Ru2Co (P-3m1) / PBE / density of states within about 0.2 eV of the Fermi energy: 1.478 states/eV per atom / Fermi velocity averaged over the Fermi surface: 3.728 10⁵ m/s / electron spin polarization in an energy window around E_F: -4.64 % / largest local spin magnetic moment μ_spin: 1.266 μ_B / direction-averaged Drude plasma frequency: 7.813 eV / intraband plasma energy for polarisation parallel to the basal plane: 8.293 eV